Calculated properties

HSE06 run on O vacancy decorated with 2 H atoms near the amorphous ZrO2/amorphous Al2O3 interface, a-Al2O3 side of interface 1, d = 0.1 Å (remark: one site in one model; the passivant doesn't stay bonded at the defect; the defect moves or rebonds away from this site; its depth differs with its charge; this method missed its lab check) finished: thermodynamic charge-state transition energy (+4/0) measured from the valence band top of amorphous ZrO2 = 3.47 eV